Computed values

## BiRh3S6 (P-31c), (0001) surface
DFT (r2SCAN) results
remark: may be polar
surface energy: 0.65 J/m2

## ordered Ga0.5Al0.5P (#186), carriers: holes
full matrix elements in PBEsol, on HSE06's bands results
hole mobility from full matrix elements: 140 cm²/(V s)